Calculated properties

Task: estimate the r2SCAN+rVV10 result for the reaction O-[C3H9Si]* + TiBr4 → O-TiBr3* + [C3H9Si]Br at a full inhibitor layer of (dimethylamino)trimethylsilane (bound by SiMe3(NMe2) + H* → SiC3H9* + C2H7N; 2.8 per nm²) on a-SiO$_2$ (4.1 OH/nm²) (1.45 nm² cell) (remark: one patch of a glass that a learned potential made; the slab has a lower form).
Answer: transition-state Bader charge of the reacting O atom -1.50 e, transition-state Bader charge of the reacting Si atom 2.79 e, transition-state Bader charge of the reacting Ti atom 1.98 e and transition-state Bader charge of the reacting Br atom -0.54 e